Calculations on the reaction N-H* + ZrCp(NMe2)3 → N-Zr(C5H5)(NMe2)2* + HNMe2 (first ligand exchange) on AlN(10-10), with one NH2 on each top Al and one H on each top N (0.93 nm² cell) with HSE06-D3(BJ)//r2SCAN+rVV10 (remark: r2SCAN+rVV10 missed its lab check on barriers) yield an energy barrier measured from the adsorbed state of 0.96 eV, a transition state energy with respect to the isolated reactants of -0.02 eV and an E_b,rev referenced to the adsorbed products of 0.26 eV.
With r2SCAN, we obtain for a Ga atom (bonded to 4 O; 3.55 Å from the defect) at an O vacancy (charge +2; the missing O was bonded to 1 In and 2 Ga; nearest metals Ga at 1.7 Å, Ga at 2.1 Å, In at 2.8 Å, Zn at 3.0 Å and Ga at 3.4 Å) in amorphous 1:4:1 indium-gallium-zinc oxide (remark: such values missed their lab check; a learned potential made the glass) a ⁷¹Ga C_Q of 34.4 MHz and an asymmetry parameter η of the electric field gradient tensor of 0.05.
Calculations on wz-AlN:Zn,Ti with 8.33% Zn and 8.33% Ti as percentages of all cation sites ((0001) film, -3% biaxial strain, one Al40Zn4Ti4N48 SQS) with r2SCAN+rVV10 (remark: not checked against measurements) yield a static k value perpendicular to the c-axis at fixed strain of 8.36 and a static relative permittivity ε_r along c at constant strain of 10.41.
Calculations on the reaction O-H* + Ru(tmm)(CO)3 → O-Ru(CO)3(tmm·H)* (Ru(tmm)(CO)3 = tricarbonyl(trimethylenemethane)ruthenium) at a full inhibitor layer of butanethiol (bound by BuSH + OH* → C4H9S* + H2O; 3.1 per nm²), less one molecule per cell, on amorphous Ta2O5 with 4.7 OH per 100 Å² of surface (A = 1.27 nm², P = 10 Pa) with transition-state theory on optB88-vdW//r2SCAN+rVV10 (remark: not checked against measurements; an unconfirmed saddle; one patch of a glass that a learned potential made; the slab has a lower form; with estimated vibrations) yield an Arrhenius E_a of the reaction from the adsorbed state at 250 °C of 0.86 eV, a log10(k/s⁻¹) from the adsorbed state at 250 °C of 4.1, a log10 k_r (reverse reaction, k_r in s⁻¹) at 250 °C of 5.3 and a log10(forward TOF / s⁻¹) at 250 °C, without the back reaction of 1.7.